First-principles data

[rev-vdW-DF2] surface decomposition of AlHI₂* to AlI₂* + H* on the Al termination of Al₃Ti(110): length of the breaking Al-H bond in the transition state = 2.86 Å, magnitude of the imaginary frequency at the transition state in the rigid-slab approximation = 478 cm^-1, total net Bader charge of the adsorbed species in the TS geometry = -1.41 e, ZPE correction to Ea,fwd = -0.07 eV
[rev-vdW-DF2] reaction AlH(N(CH3)2)2* → Al(N(CH3)2)2* + H* on Al/Sc-terminated Al3Sc(111): length of the breaking Al-H bond in the transition state = 1.99 Å, magnitude of the imaginary frequency at the transition state in the rigid-slab approximation = 313 cm^-1, total net Bader charge of the adsorbed species in the TS geometry = -0.78 e, ZPE correction to Ea,fwd = -0.10 eV
[rev-vdW-DF2] reaction AlH* → Al* + H* on Al-terminated γ-TiAl(110): length of the breaking Al-H bond in the transition state = 1.88 Å, magnitude of the imaginary frequency at the transition state in the rigid-slab approximation = 594 cm^-1, total net Bader charge of the adsorbed species in the TS geometry = -0.76 e, ZPE correction to Ea,fwd = -0.05 eV
[rev-vdW-DF2] reaction AlH3(N(CH3)3)* → AlH2(N(CH3)3)* + H* on Al-terminated RuAl(100) precovered with 1.9 tmm per nm², 1.07 nm² cell, tmm: trimethylenemethane: length of the breaking Al-H bond in the transition state = 3.84 Å, magnitude of the imaginary frequency at the transition state in the rigid-slab approximation = 227 cm^-1, total net Bader charge of the adsorbed species in the TS geometry = -0.55 e, ZPE correction to Ea,fwd = -0.08 eV
[rev-vdW-DF2] surface reaction AlH₃I(ads) + TaI₄(ads) → TaHI₄(ads) + AlH₂I(ads) on Al-terminated Al₃Ta(110): length of the breaking Al-H bond in the transition state = 2.15 Å, d(H–Ta) at the transition state for the incipient bond = 3.00 Å, magnitude of the imaginary frequency at the transition state in the rigid-slab approximation = 278 cm^-1, total net Bader charge of the adsorbed species in the TS geometry = -2.82 e, ZPE correction to Ea,fwd = -0.04 eV